Relaxed structures from a DFT study of these cases:
- a Ge dangling bond (backed by two Si and one Ge) with added OH near the interface of SiO2 on relaxed Si0.5Ge0.5(001)
- a Ge dangling bond (backed by two Si and one Ge) near the interface of SiO2 on relaxed Si0.5Ge0.5(001)

They can include metastable forms and reference structures, such as a clean host or a free molecule. Learned potentials proposed many of the starting structures, and made any amorphous part.

A periodic cell (Ge47H4O73Si89), relaxed in r2SCAN:
213
Lattice="11.1006 0 0 0 11.1006 0 0.0499 0.6202 30.3851" pbc="T T T"
O 10.414 5.567 0.123
O 10.952 0.378 0.319
O 5.366 9.188 0.408
O 3.528 10.964 0.443
Ge 6.633 1.166 0.525
Ge 1.674 7.332 0.484
Si 4.69 4.784 0.698
Si 6.612 6.301 0.731
Si 0.964 1.485 0.796
Si 9.927 10.289 0.804
Si 9.518 4.459 0.905
Si 5.848 8.303 1.706
Si 2.704 0.327 1.82
Ge 5.617 2.936 1.919
Si 2.844 5.745 1.873
Ge 0.096 8.577 1.927
Si 8.226 0.169 2.043
Ge 10.973 3.047 2.103
Si 8.184 5.652 2.323
Ge 4.224 7.187 3.225
Ge 4.115 1.593 3.291
Si 1.449 4.391 3.306
Ge 9.719 7.184 3.348
Si 6.971 9.747 3.297
Si 1.523 9.904 3.299
Ge 9.588 1.582 3.452
Si 6.923 4.173 3.55
Ge 5.52 11.182 4.642
Ge 0.024 0.132 4.692
Si 2.774 2.997 4.707
Ge 0.021 5.723 4.716
Ge 5.496 5.682 4.735
Si 2.846 8.536 4.693
Si 8.357 8.529 4.765
Si 8.314 2.923 4.922
Ge 1.416 1.57 6.091
Si 4.099 4.339 6.141
Ge 1.448 7.132 6.09
Ge 6.977 7.083 6.104
Si 4.145 9.882 6.114
Si 9.714 9.892 6.129
Ge 6.918 1.462 6.152
Si 9.72 4.353 6.153
Ge 0.022 2.973 7.516
Ge 5.53 2.953 7.503
Si 2.748 5.698 7.513
Si 8.328 5.689 7.515
Ge 0.023 8.527 7.508
Ge 5.563 8.522 7.49
Si 2.771 11.243 7.486
Si 8.331 11.211 7.525
Ge 4.113 1.548 8.899
Ge 9.69 1.548 8.891
Si 1.409 4.336 8.908
Si 6.967 4.313 8.891
Ge 4.133 7.105 8.88
Ge 9.681 7.108 8.893
Si 1.425 9.892 8.904
Si 6.962 9.87 8.9
Si 2.772 2.977 10.28
Si 8.335 2.958 10.274
Ge 5.537 5.677 10.269
Ge 11.076 5.671 10.285
Si 2.783 8.515 10.281
Si 8.298 8.511 10.271
Ge 5.558 11.248 10.284
Ge 11.106 11.243 10.302
Si 9.646 9.87 11.638
Ge 1.429 1.588 11.695
Ge 6.975 1.578 11.689
Si 4.128 4.322 11.671
Si 9.672 4.306 11.681
Ge 1.41 7.077 11.656
Ge 6.938 7.102 11.669
Si 4.154 9.876 11.661
Si 8.284 5.665 13.03
Ge 11.03 8.473 12.981
Si 2.828 11.26 13.03
Ge 5.574 3.031 13.08
Ge 11.105 2.998 13.105
Si 2.751 5.646 13.064
Ge 5.52 8.506 13.085
Si 8.321 11.23 13.056
Si 1.351 9.887 14.243
Ge 9.659 1.571 14.448
Ge 9.664 7.006 14.414
Si 6.985 9.844 14.444
Ge 4.234 1.557 14.459
Si 1.427 4.329 14.543
Si 6.91 4.451 14.523
Ge 4.059 7.075 14.458
Si 2.565 8.487 15.676
Ge 0.038 11.223 15.736
Si 8.291 3.021 15.796
Si 8.354 8.467 15.792
Si 2.799 2.899 15.878
Ge 11.112 5.724 15.942
Ge 5.675 11.209 15.895
Ge 5.496 5.852 15.985
Si 1.921 0.927 16.939
Si 10.186 9.41 16.938
Ge 3.604 10.255 16.855
Si 0.793 7.725 17.062
Si 7.138 1.554 17.183
Ge 9.8 4.133 17.308
Si 4.21 4.256 17.254
Si 6.933 7.336 17.319
H 10.802 3.07 17.778
O 8.391 0.931 18.08
O 7.622 6.18 18.227
Si 5.466 2.6 18.419
O 3.278 5.078 18.377
O 6.398 8.465 18.397
O 9.858 9.861 18.491
O 1.728 0.861 18.591
O 3.548 9.745 18.584
O 1.055 7.616 18.714
H 2.984 8.969 18.678
O 4.299 1.488 18.751
Si 8.788 5.424 19.047
Si 8.971 11.014 19.199
Si 2.881 1.507 19.537
O 0.878 5.151 19.531
Si 2.382 4.584 19.64
O 9.829 6.561 19.582
O 2.337 3.005 19.715
O 6.079 3.065 19.849
Si 0.328 6.65 19.806
Si 6.624 9.107 19.876
O 7.681 10.321 19.873
O 9.912 0.688 20.286
O 8.092 4.699 20.326
O 5.269 9.702 20.53
Si 6.651 4.176 20.86
O 5.565 5.372 20.901
O 7.148 7.957 20.917
O 3.147 0.93 21.004
O 2.957 5.09 21.052
O 3.973 7.46 21.074
O 0.659 7.136 21.305
Si 4.213 5.938 21.566
Si 4.402 8.914 21.645
Si 10.43 11.394 21.778
O 9.848 9.904 21.994
O 3.082 9.694 22.124
O 0.925 11.318 22.056
Si 2.528 11.215 22.239
O 6.824 3.461 22.285
Si 6.89 7.9 22.52
O 9.808 1.309 22.857
Si 0.55 6.914 22.901
O 5.463 8.618 22.86
O 6.903 6.374 23.035
O 4.235 5.813 23.181
O 10.992 5.49 23.281
O 8.046 8.619 23.345
Si 9.556 9.12 23.365
O 1.988 7.046 23.604
O 10.683 8.008 23.561
O 3.054 0.676 23.661
Si 6.532 3.029 23.808
O 5.119 2.275 23.947
Si 9.251 1.985 24.208
O 9.686 3.514 24.166
O 7.639 1.941 24.254
Si 3.219 6.32 24.341
Si 10.087 5.008 24.531
Si 7.17 5.892 24.563
O 9.609 10.082 24.623
Si 4.005 1.418 24.739
O 6.597 4.381 24.717
O 8.768 5.907 24.765
O 2.748 5.044 25.199
O 3.923 7.389 25.319
O 3.08 2.468 25.537
O 9.82 1.319 25.573
O 6.499 6.951 25.596
O 4.678 11.517 25.836
O 10.912 5.055 25.912
Si 10.165 10.871 25.875
O 0.667 10.675 26.023
Si 3.148 3.9 26.256
Si 5.176 7.566 26.327
O 5.258 9.126 26.763
O 4.593 4.185 26.918
Si 4.497 10.521 27.114
O 9.473 10.276 27.215
O 2.909 10.274 27.318
Si 1.447 10.915 27.426
O 2.14 3.885 27.495
Si 10.617 5.022 27.493
O 1.402 1.391 27.721
O 4.959 6.69 27.672
O 9.109 5.533 27.816
O 10.809 3.509 28.082
Si 5.149 5.135 28.098
O 0.567 6.046 28.195
Si 1.192 2.872 28.297
O 6.697 4.697 28.252
O 5.015 11.144 28.537
Si 10.149 9.709 28.572
O 0.614 10.168 28.596
O 10.194 8.109 28.723
Si 7.972 5.384 28.954
Si 0.149 7.056 29.393
O 4.399 4.953 29.523
O 7.442 6.784 29.629
H 7.401 2.303 29.673
O 9.319 10.327 29.807
O 1.597 2.859 29.855
O 8.577 4.432 30.138
Si 5.045 11.264 30.177
H 2.757 8.952 30.356

A periodic cell (Ge47H4O73Si89), relaxed in r2SCAN:
213
Lattice="11.1006 0 0 0 11.1006 0 0.0499 0.6202 30.3851" pbc="T T T"
O 10.408 5.558 0.12
O 10.943 0.37 0.315
O 5.361 9.182 0.4
O 3.521 10.957 0.437
Ge 6.628 1.16 0.52
Ge 1.668 7.324 0.478
Si 4.684 4.776 0.695
Si 6.606 6.294 0.726
Si 0.956 1.474 0.796
Si 9.92 10.28 0.802
Si 9.512 4.451 0.903
Si 5.841 8.297 1.7
Si 2.699 0.319 1.816
Ge 5.613 2.929 1.915
Si 2.838 5.739 1.868
Ge 0.092 8.569 1.922
Si 8.22 0.163 2.039
Ge 10.966 3.039 2.099
Si 8.179 5.646 2.318
Ge 4.219 7.181 3.218
Ge 4.11 1.587 3.285
Si 1.444 4.385 3.3
Ge 9.714 7.177 3.342
Si 6.965 9.741 3.291
Si 1.518 9.897 3.294
Ge 9.582 1.575 3.448
Si 6.918 4.167 3.545
Ge 5.516 11.177 4.636
Ge 0.02 0.126 4.686
Si 2.77 2.992 4.701
Ge 0.017 5.718 4.709
Ge 5.491 5.678 4.729
Si 2.842 8.53 4.688
Si 8.352 8.524 4.758
Si 8.309 2.918 4.917
Ge 6.913 1.457 6.146
Ge 1.411 1.566 6.084
Si 4.094 4.335 6.135
Si 9.716 4.348 6.146
Ge 1.443 7.127 6.084
Ge 6.972 7.079 6.097
Si 4.141 9.878 6.107
Si 9.709 9.887 6.122
Ge 5.526 2.95 7.497
Ge 0.018 2.97 7.508
Si 2.744 5.695 7.506
Si 8.324 5.686 7.508
Ge 0.019 8.524 7.502
Ge 5.56 8.52 7.482
Si 2.767 11.241 7.478
Si 8.327 11.207 7.518
Ge 4.108 1.546 8.893
Ge 9.687 1.546 8.883
Si 1.404 4.333 8.901
Si 6.963 4.311 8.883
Ge 4.129 7.104 8.87
Ge 9.677 7.105 8.886
Si 1.422 9.89 8.896
Si 6.958 9.867 8.893
Si 2.768 2.976 10.273
Si 8.333 2.956 10.266
Ge 5.535 5.678 10.259
Ge 11.072 5.669 10.277
Si 2.78 8.514 10.272
Si 8.294 8.509 10.263
Ge 5.553 11.246 10.277
Ge 11.105 11.243 10.293
Ge 1.408 7.076 11.645
Si 9.645 9.87 11.625
Ge 1.424 1.589 11.688
Ge 6.972 1.577 11.678
Si 4.125 4.326 11.659
Si 9.667 4.305 11.674
Ge 6.935 7.101 11.663
Si 4.149 9.874 11.654
Si 8.28 5.664 13.025
Ge 11.028 8.472 12.967
Si 8.322 11.23 13.042
Si 2.821 11.259 13.023
Ge 5.573 3.036 13.064
Ge 11.102 3 13.099
Si 2.749 5.648 13.054
Ge 5.517 8.504 13.079
Si 1.345 9.881 14.234
Ge 4.231 1.567 14.441
Ge 9.654 1.572 14.438
Ge 9.668 7.004 14.401
Si 6.989 9.842 14.429
Si 1.424 4.337 14.534
Si 6.905 4.449 14.517
Ge 4.052 7.079 14.454
Si 2.565 8.496 15.676
Ge 0.031 11.222 15.723
Si 8.293 3.024 15.791
Si 8.36 8.464 15.777
Si 2.795 2.904 15.865
Ge 11.123 5.742 15.938
Ge 5.683 11.223 15.863
Ge 5.485 5.848 15.979
Ge 3.618 10.269 16.82
Si 1.919 0.927 16.913
Si 10.186 9.409 16.933
Si 0.807 7.741 17.079
Si 7.129 1.561 17.174
Ge 9.809 4.141 17.292
Si 4.196 4.258 17.257
Si 6.942 7.321 17.297
H 10.806 3.073 17.763
O 8.362 0.932 18.096
O 7.618 6.17 18.221
Si 5.452 2.596 18.413
O 3.258 5.065 18.383
O 6.424 8.461 18.381
O 3.492 9.664 18.496
O 9.828 9.856 18.482
O 1.713 0.867 18.565
O 4.28 1.482 18.739
O 1 7.599 18.721
Si 8.779 5.403 19.042
H 4.209 9.943 19.078
Si 8.957 11.011 19.2
Si 2.855 1.51 19.518
Si 2.363 4.58 19.649
O 0.859 5.14 19.552
O 9.8 6.535 19.62
O 2.314 2.999 19.73
Si 0.302 6.64 19.817
O 6.058 3.021 19.86
Si 6.65 9.074 19.866
O 7.671 10.313 19.896
O 9.903 0.676 20.288
O 8.076 4.656 20.304
O 5.236 9.648 20.461
Si 6.645 4.136 20.858
O 5.56 5.332 20.91
O 7.147 7.936 20.919
O 3.142 0.891 20.967
O 2.948 5.07 21.064
O 3.987 7.423 21.113
O 0.645 7.134 21.313
Si 4.214 5.896 21.584
Si 4.394 8.886 21.644
Si 10.427 11.381 21.777
O 9.86 9.887 21.996
O 3.086 9.683 22.111
O 0.923 11.317 22.052
Si 2.525 11.203 22.222
O 6.836 3.436 22.288
Si 6.895 7.895 22.524
O 5.488 8.661 22.839
O 9.8 1.292 22.858
Si 0.554 6.905 22.906
O 6.873 6.374 23.044
O 4.234 5.765 23.199
O 10.995 5.482 23.285
O 8.064 8.593 23.342
Si 9.57 9.107 23.371
O 3.059 0.671 23.638
O 1.999 7.032 23.596
O 10.7 8.002 23.583
Si 6.535 3.015 23.813
O 5.122 2.261 23.947
Si 9.253 1.973 24.211
O 9.689 3.502 24.159
O 7.641 1.929 24.27
Si 3.218 6.301 24.346
Si 10.084 4.996 24.527
Si 7.163 5.882 24.566
O 9.602 10.076 24.625
Si 4.001 1.407 24.731
O 6.594 4.37 24.717
O 8.763 5.896 24.749
O 2.733 5.042 25.217
O 3.934 7.38 25.305
O 3.073 2.459 25.523
O 9.83 1.31 25.573
O 6.504 6.939 25.608
O 4.662 11.501 25.829
O 10.902 5.043 25.912
Si 10.165 10.861 25.877
O 0.665 10.655 26.023
Si 3.141 3.885 26.258
Si 5.175 7.554 26.329
O 5.255 9.115 26.764
O 4.588 4.166 26.917
Si 4.491 10.509 27.113
O 9.469 10.268 27.216
O 2.904 10.256 27.323
Si 1.442 10.898 27.428
O 2.135 3.864 27.497
Si 10.61 5.009 27.493
O 1.395 1.375 27.719
O 4.945 6.674 27.668
O 9.102 5.521 27.813
O 10.802 3.494 28.079
Si 5.141 5.12 28.096
O 6.691 4.687 28.248
O 0.561 6.032 28.193
Si 1.184 2.855 28.297
O 5.01 11.139 28.531
Si 10.142 9.696 28.572
O 0.608 10.154 28.599
O 10.187 8.096 28.716
Si 7.964 5.375 28.951
Si 0.143 7.045 29.389
O 4.392 4.939 29.52
O 7.435 6.776 29.623
H 7.396 2.295 29.666
O 9.311 10.314 29.806
O 1.59 2.846 29.853
O 8.57 4.424 30.136
Si 5.039 11.259 30.172
H 2.751 8.943 30.346

A periodic cell (Ge47H4O73Si89), relaxed in HSE06:
213
Lattice="11.1006 0 0 0 11.1006 0 0.0499 0.6202 30.3851" pbc="T T T"
O 10.395 5.579 0.146
O 10.937 0.363 0.344
O 5.365 9.179 0.416
Ge 6.633 1.157 0.527
Ge 1.669 7.321 0.498
O 3.533 10.953 0.457
Si 4.69 4.787 0.722
Si 0.953 1.469 0.793
Si 6.609 6.296 0.757
Si 9.921 10.27 0.821
Si 9.51 4.46 0.923
Si 5.844 8.301 1.717
Si 2.7 0.324 1.821
Ge 5.62 2.928 1.923
Si 2.842 5.742 1.89
Ge 0.097 8.567 1.942
Si 8.221 0.16 2.05
Ge 10.976 3.044 2.104
Si 8.181 5.648 2.343
Ge 4.221 7.19 3.232
Ge 4.11 1.594 3.294
Si 1.45 4.386 3.315
Si 6.968 9.742 3.304
Si 1.523 9.905 3.304
Ge 9.717 7.182 3.361
Ge 9.585 1.58 3.452
Si 6.919 4.164 3.558
Ge 5.517 11.18 4.64
Ge 0.022 0.131 4.691
Si 2.774 2.997 4.712
Ge 0.02 5.719 4.72
Ge 5.494 5.681 4.735
Si 2.846 8.54 4.697
Si 8.354 8.53 4.772
Si 8.314 2.92 4.926
Ge 1.414 1.569 6.091
Si 4.097 4.342 6.141
Ge 1.448 7.133 6.091
Ge 6.976 7.08 6.105
Si 4.143 9.886 6.116
Si 9.712 9.894 6.129
Ge 6.916 1.459 6.152
Si 9.718 4.352 6.154
Ge 0.022 2.975 7.513
Ge 5.53 2.956 7.499
Si 2.748 5.7 7.512
Si 8.328 5.689 7.514
Ge 0.023 8.53 7.506
Ge 5.563 8.525 7.486
Si 2.771 11.246 7.484
Si 8.331 11.211 7.524
Ge 4.112 1.553 8.896
Ge 9.69 1.552 8.886
Si 1.41 4.338 8.904
Si 6.968 4.315 8.886
Ge 4.133 7.111 8.874
Ge 9.68 7.111 8.89
Si 1.427 9.895 8.899
Si 6.963 9.871 8.895
Si 2.772 2.983 10.275
Si 8.337 2.963 10.267
Ge 5.54 5.684 10.26
Ge 11.078 5.675 10.278
Si 2.784 8.522 10.274
Si 8.297 8.515 10.265
Ge 11.11 11.249 10.295
Ge 5.558 11.251 10.277
Ge 1.414 7.083 11.646
Si 9.648 9.876 11.623
Ge 1.429 1.595 11.691
Ge 6.977 1.582 11.678
Si 4.128 4.333 11.658
Si 9.67 4.312 11.673
Ge 6.938 7.106 11.665
Si 4.153 9.881 11.653
Si 8.285 5.668 13.023
Ge 11.031 8.48 12.964
Si 8.327 11.235 13.039
Si 2.828 11.263 13.021
Ge 5.577 3.042 13.06
Ge 11.105 3.009 13.097
Si 2.756 5.655 13.053
Ge 5.517 8.511 13.079
Si 1.351 9.887 14.229
Ge 4.235 1.572 14.436
Ge 9.657 1.579 14.434
Ge 9.672 7.012 14.398
Si 6.995 9.85 14.423
Si 1.428 4.347 14.528
Si 6.911 4.452 14.512
Ge 4.052 7.088 14.456
Si 2.561 8.506 15.675
Ge 0.041 11.232 15.711
Si 8.296 3.027 15.788
Si 8.364 8.474 15.769
Si 2.8 2.913 15.851
Ge 11.125 5.75 15.931
Ge 5.688 11.231 15.856
Ge 5.494 5.852 15.972
Ge 3.62 10.283 16.812
Si 1.929 0.942 16.902
Si 10.19 9.424 16.921
Si 0.8 7.749 17.077
Si 7.129 1.569 17.173
Si 4.199 4.26 17.242
Ge 9.822 4.139 17.282
Si 6.956 7.319 17.287
H 10.821 3.068 17.746
O 8.347 0.947 18.113
O 7.647 6.168 18.194
Si 5.446 2.602 18.4
O 3.262 5.061 18.367
O 6.437 8.449 18.377
O 3.487 9.68 18.48
O 9.83 9.884 18.463
O 1.716 0.893 18.551
O 4.275 1.491 18.721
O 0.981 7.601 18.717
Si 8.787 5.394 19.033
H 4.213 9.915 19.066
Si 8.957 11.019 19.201
Si 2.858 1.522 19.509
O 0.87 5.143 19.538
Si 2.374 4.588 19.638
O 9.802 6.515 19.63
O 2.329 3.011 19.736
O 6.043 3.03 19.846
Si 0.301 6.634 19.816
Si 6.658 9.067 19.857
O 7.681 10.3 19.889
O 9.898 0.676 20.297
O 8.065 4.646 20.281
O 5.239 9.642 20.437
Si 6.641 4.13 20.848
O 5.562 5.326 20.925
O 7.146 7.938 20.918
O 3.146 0.902 20.956
O 2.956 5.094 21.044
O 4.011 7.432 21.134
O 0.643 7.119 21.314
Si 4.219 5.901 21.59
Si 4.411 8.903 21.64
Si 10.44 11.393 21.782
O 9.878 9.903 22.017
O 0.936 11.329 22.04
O 3.104 9.702 22.102
Si 2.536 11.218 22.214
O 6.843 3.421 22.271
Si 6.898 7.911 22.52
O 5.508 8.705 22.831
O 9.826 1.303 22.868
Si 0.551 6.902 22.907
O 6.85 6.396 23.049
O 4.216 5.758 23.2
O 10.983 5.487 23.291
O 8.08 8.59 23.328
Si 9.579 9.11 23.377
O 3.066 0.683 23.632
O 1.99 7.022 23.606
O 10.708 8.007 23.579
Si 6.546 3.009 23.798
O 5.152 2.226 23.935
Si 9.277 1.974 24.223
O 9.743 3.491 24.204
O 7.668 1.951 24.265
Si 3.213 6.298 24.352
Si 10.084 5.003 24.54
Si 7.145 5.881 24.559
O 9.586 10.053 24.648
Si 4.017 1.402 24.727
O 6.572 4.37 24.691
O 8.742 5.872 24.736
O 2.744 5.044 25.234
O 3.934 7.378 25.303
O 3.112 2.472 25.515
O 9.826 1.288 25.582
O 6.496 6.931 25.612
O 4.658 11.494 25.833
O 10.888 5.1 25.927
Si 10.155 10.841 25.891
O 0.653 10.627 26.03
Si 3.153 3.885 26.268
Si 5.171 7.553 26.329
O 5.247 9.112 26.764
O 4.585 4.171 26.952
Si 4.487 10.505 27.117
O 9.464 10.263 27.236
O 2.899 10.26 27.324
Si 1.435 10.891 27.425
O 2.13 3.848 27.489
Si 10.601 5.019 27.505
O 1.377 1.369 27.692
O 4.944 6.68 27.671
O 9.098 5.525 27.841
O 10.793 3.492 28.052
Si 5.14 5.134 28.12
O 0.558 6.016 28.228
Si 1.168 2.844 28.278
O 6.687 4.698 28.277
O 5.005 11.125 28.54
Si 10.148 9.694 28.586
O 0.609 10.159 28.606
O 10.202 8.096 28.721
Si 7.962 5.381 28.979
Si 0.141 7.043 29.409
O 4.394 4.972 29.545
H 7.403 2.295 29.674
O 7.432 6.777 29.655
O 1.564 2.824 29.834
O 9.321 10.301 29.825
O 8.57 4.43 30.159
Si 5.042 11.251 30.181
H 2.753 8.935 30.358
